formula & symmetry & system & theory & remark & result \\
\hline
4H-silicon carbide & - & Mo incorporated on the Si sublattice, 4H polytype, charge +1, spin 1/2, on the quasi-cubic site of Si, about Cs symmetry, nucleus: C with 3 Si at 1.88 to 1.91 Å and 1 Mo at 1.98 Å, 1.98 Å from the atom with the most spin, mean of 2 alike & r2SCAN on HSE06 geometries & in a test radical the isotropic part was over 25% off the all-electron value & isotropic HFCC for ¹³C -9.75 MHz; axial component b of the carbon-13 hyperfine tensor (A∥ = a + 2b) 1.97 MHz \\
C & Fd-3m & Li on C's site, charge 0, spin 3/2, about C3v symmetry, nucleus: C with 4 C at 1.53 to 1.55 Å, 5.3 Å from the atom with the most spin, mean of 3 alike & PBEsol on HSE06 geometries & - & isotropic HFCC for ¹³C 7.52 MHz; axial component b of the carbon-13 hyperfine tensor (A∥ = a + 2b) 1.64 MHz; Voronoi spin population of the atom 0.035 electrons \\